Calculated properties

* the gas-phase ion-pair formation e⁻ + AsOBr → AsBr⁺ + O⁻ + e⁻: CCSD(T)//ωB97X-D3(BJ) (remark: not checked against measurements) thermochemical threshold Eth(0 K) 12.51 eV
* gas-phase dissociative electron attachment e⁻ + InCl3(NHMe2) → InCl2(NHMe2) + Cl⁻: r2SCAN-D4//ωB97X-D3(BJ) (remark: not checked against measurements) thermochemical threshold Eth(0 K) 0.42 eV
* the gas-phase dissociative ionization e⁻ + HCN → CN⁺ + H + 2 e⁻, parent molecule: hydrogen cyanide: r2SCAN-D4//ωB97X-D3(BJ) thermochemical threshold Eth(0 K) 19.21 eV
* the gas-phase ion-pair formation e⁻ + Cu(OH) → Cu⁺ + OH⁻ + e⁻: B2GP-PLYP-D3(BJ)//ωB97X-D3(BJ) (remark: not checked against measurements) thermochemical threshold Eth(0 K) 9.21 eV
* gas-phase dissociative ionization e⁻ + Pt(CO)2(SMe2) → Pt(CO)2⁺ + Me2S + 2 e⁻: PBE0-D3(BJ)//ωB97X-D3(BJ) (remark: not checked against measurements) thermochemical threshold Eth(0 K) 9.85 eV
* dissociative electron attachment to gas-phase CuCl(NH2) yielding Cl⁻ and Cu(NH2): ωB97M-V//ωB97X-D3(BJ) (remark: not checked against measurements; the double hybrid and the other functionals disagree) thermochemical threshold Eth(0 K) -0.09 eV
* gas-phase dissociative electron attachment e⁻ + SeH(OMe) → Se(OMe)⁻ + H: CCSD(T)//ωB97X-D3(BJ) (remark: not checked against measurements) thermochemical threshold Eth(0 K) 1.12 eV
* gas-phase dissociative electron attachment e⁻ + SnMe3(NMe2) → SnMe2(NMe2)⁻ + CH3: r2SCAN-D4//ωB97X-D3(BJ) (remark: not checked against measurements) thermochemical threshold Eth(0 K) 0.87 eV
* the gas-phase dissociative electron attachment e⁻ + WFCl3 → WCl3 + F⁻: CCSD(T)//ωB97X-D3(BJ) (remark: not checked against measurements) thermochemical threshold Eth(0 K) 1.66 eV
* gas-phase electron-impact dissociative ionization e + CF2BrCF2Br → CF2Br⁺ + CF2Br + 2e, parent molecule: 1,2-dibromotetrafluoroethane: B2GP-PLYP-D3(BJ)//ωB97X-D3(BJ) (remark: this method's mean absolute error is over its lab check's limit) thermochemical threshold Eth(0 K) 11.99 eV
* gas-phase ion-pair formation e⁻ + Ti(NCO)(OMe)3 → Ti(OMe)3⁺ + NCO⁻ + e⁻: r2SCAN-D4//ωB97X-D3(BJ) (remark: not checked against measurements) thermochemical threshold Eth(0 K) 7.57 eV
* Cl-loss channel forming CHI⁻ in DEA to gaseous CHClI: r2SCAN-D4//ωB97X-D3(BJ) (remark: not checked against measurements) thermochemical threshold Eth(0 K) 2.05 eV
* ionizing collision of an electron with a free IrOI molecule producing IrO + I⁺ + 2e: CCSD(T)//ωB97X-D3(BJ) (remark: not checked against measurements; some of this molecule's thresholds have a large triples correction; includes a large, rough spin-orbit shift; a ground state's spin is unsure) thermochemical threshold Eth(0 K) 13.24 eV
* the gas-phase dissociative electron attachment e⁻ + SrH → Sr + H⁻: ωB97M-V//ωB97X-D3(BJ) (remark: not checked against measurements) thermochemical threshold Eth(0 K) 0.88 eV
* gas-phase dissociative ionization e⁻ + Se(iPr)2 → Se(iPr) + iPr⁺ + 2 e⁻: ωB97M-V//ωB97X-D3(BJ) (remark: not checked against measurements) thermochemical threshold Eth(0 K) 9.75 eV
* process NiBr(g) + e⁻ → Ni(g) + Br⁺(g) + 2e⁻: B2GP-PLYP-D3(BJ)//ωB97X-D3(BJ) (remark: not checked against measurements; includes a large, rough spin-orbit shift) thermochemical threshold Eth(0 K) 15.05 eV
* dissociative electron attachment to gas-phase IrCl2 yielding Cl⁻ and IrCl: r2SCAN-D4//ωB97X-D3(BJ) (remark: not checked against measurements) thermochemical threshold Eth(0 K) 0.61 eV
* the gas-phase ion-pair formation e⁻ + MnO2F → MnOF⁺ + O⁻ + e⁻: CCSD(T)//ωB97X-D3(BJ) (remark: not checked against measurements; some of this molecule's thresholds have a large triples correction; a ground state's spin is unsure; spin-contaminated) thermochemical threshold Eth(0 K) 13.11 eV
* the gas-phase dissociative electron attachment e⁻ + ZnEtF → ZnF⁻ + C2H5: r2SCAN-D4//ωB97X-D3(BJ) (remark: not checked against measurements) thermochemical threshold Eth(0 K) 0.92 eV
* gas-phase dissociative ionization e⁻ + Al(OEt)2 → Al(OEt) + OEt⁺ (rearranged) + 2 e⁻: CCSD(T)//ωB97X-D3(BJ) (remark: not checked against measurements) thermochemical threshold Eth(0 K) 9.05 eV
* production of OH⁻ plus TiF(OH) by dissociative attachment of a free electron to vapor-phase TiF(OH)2: CCSD(T)//ωB97X-D3(BJ) (remark: not checked against measurements) thermochemical threshold Eth(0 K) 3.53 eV
* gas-phase ion-pair formation e⁻ + SiHMe(OEt) → SiHMe⁻ + OEt⁺ (rearranged) + e⁻: ωB97M-V//ωB97X-D3(BJ) (remark: not checked against measurements) thermochemical threshold Eth(0 K) 9.26 eV
* dissociative electron ionisation of an isolated CH2SH molecule into HSCH⁺, atomic hydrogen and 2 outgoing electrons, parent molecule: sulfanylmethyl radical: B2GP-PLYP-D3(BJ)//ωB97X-D3(BJ) (remark: not checked against measurements) thermochemical threshold Eth(0 K) 12.32 eV
* gas-phase dissociative ionization e⁻ + Te(OMe)2 → Te(OMe) + OCH3⁺ (rearranged) + 2 e⁻: PBE0-D3(BJ)//ωB97X-D3(BJ) (remark: not checked against measurements) thermochemical threshold Eth(0 K) 9.56 eV